## orthorhombic copper metagermanate (Pmma)
r²SCAN+rVV10 results
bulk modulus: 64 GPa
experimental value: bulk modulus 40 GPa

## hexagonal aluminium diboride (P6/mmm)
GGA-PBE results
bulk modulus: 184 GPa
experimental value: bulk modulus 170 GPa

## rhombohedral YScB2O6 (R-3)
r²SCAN results
bulk modulus: 161 GPa

## cubic barium difluoride (Fm-3m)
r²SCAN results
bulk modulus: 61 GPa
experimental value: bulk modulus 55.52 GPa (fluorite, single crystal, 295 K, adiabatic, from single-crystal constants, ultrasonic pulse)

## hexagonal InPtLa (P-62m)
r²SCAN results
bulk modulus: 94 GPa

## hexagonal ZrHfS2 (P-6m2), NSP calculation
r²SCAN results
bulk modulus: 153 GPa

## hexagonal VHfB4 (P6/mmm)
r²SCAN results
bulk modulus: 272 GPa

## D022 Pd3Ta
r²SCAN results
bulk modulus: 231 GPa

## rhombohedral InZn3KO5 (R3m)
r²SCAN results
bulk modulus: 125 GPa

## hexagonal SnCdSr (P63mc)
r²SCAN results
bulk modulus: 41 GPa

## monoclinic ScLi3Cl6 (C2/m)
r²SCAN results
bulk modulus: 22 GPa

## tetragonal CoLaGe (P4/nmm)
r²SCAN results
bulk modulus: 60 GPa

## orthorhombic FeTa2 (Fddd)
GGA-PBE results
bulk modulus: 214 GPa

## perovskite BaZrS3 (Pnma)
r²SCAN+rVV10 results
bulk modulus: 78 GPa

## hexagonal Pt3V (P63/mmc)
GGA-PBE results
bulk modulus: 242 GPa

## hexagonal AuBaSb (P63/mmc)
r²SCAN results
bulk modulus: 50 GPa

## monoclinic Mn5KO10 (P21/c)
r²SCAN+U results
bulk modulus: 36 GPa

## orthorhombic GaBe2PTe2 (Imm2), NSP calculation
r²SCAN results
bulk modulus: 66 GPa

## tetragonal FeMnB (P4/mbm)
r²SCAN results
bulk modulus: 171 GPa

## Ruddlesden-Popper barium orthoplumbate (I4/mmm)
r²SCAN results
bulk modulus: 97 GPa

## tetragonal HgCuMgSc (P4/nmm), NSP calculation
r²SCAN results
bulk modulus: 82 GPa

## monoclinic BiRhSb (P21/c)
r²SCAN results
bulk modulus: 102 GPa

## rhombohedral lead(II) titanate (R-3)
r²SCAN+rVV10 results
bulk modulus: 47 GPa
experimental value: PbTiO3 (tetragonal perovskite, P4mm): bulk modulus 88 GPa (single crystal, Brillouin light scattering)

## C15 W2Hf (Fd-3m)
GGA-PBE results
bulk modulus: 220 GPa